Task: estimate the GGA-PBEsol result for Sb$_{2}$Al$_{3}$P$_{5}$ (I$\bar{4}$m2, #119) (under 3 GPa).
Answer: wavenumber of the lowest-lying optical phonon at the Brillouin zone centre (negative if imaginary) -46.16 cm⁻¹

Q: What does GGA-PBEsol give for PtAg$_{3}$ (Pm$\bar{3}$m, #221) (uniaxial strain ∥ [111]: +1%)?
A: The wavenumber of the lowest-lying optical phonon at the Brillouin zone centre (negative if imaginary) is 115.6 cm⁻¹.

Task: estimate the HSE06 hybrid DFT result for TaNbP2 (Pmm2).
Answer: wavenumber of the lowest-lying optical phonon at the Brillouin zone centre (negative if imaginary) 84.52 cm⁻¹

Task: estimate the HSE06 hybrid DFT result for chalcopyrite silver indium ditelluride ((100) in-plane biaxial strain of -2.4%).
Answer: wavenumber of the lowest-lying optical phonon at the Brillouin zone centre (negative if imaginary) 29.65 cm⁻¹